Calculated properties

With r2SCAN molecular dynamics, we obtain for one impact of a neutral 5 eV H atom on rearranged a-Si3N4 slab with NH2 and NH species (incident along the normal, on a line that passes 1.12 Å from N 4.2 Å below the top and 0.41 Å from Si 5.2 Å below the top, slab at 0 K) (remark: the total energy wasn't well conserved; one trajectory, not a mean; a learned potential made the glass) an energy of the most energetic Si recoil in the target of 0.25 eV, an energy of the most energetic N recoil in the target of 0.17 eV and an energy of the most energetic H recoil in the target of 0.04 eV.